DFT results

Crystal, Space group, Functional, εs
trigonal Be₃S₈Zn₅, P3m1, GGA-PBEsol, 8